When a C atom (bonded to 3 H and C; one of 3 alike) of intact adsorbed tBuNHNH2 on bare Cu(111) (coverage 1.14 per nm²) is calculated with RPBE ΔSCF on r²SCAN+rVV10 geometries (remark: not checked against measurements; the hole is probably overscreened in this small cell), the core-level C 1s binding-energy shift (relative to C bonded to 3 H and C in gaseous tBuNHNH2, a mean over 3 such atoms, after adding the adsorbate-free surface's work function) is -0.05 eV.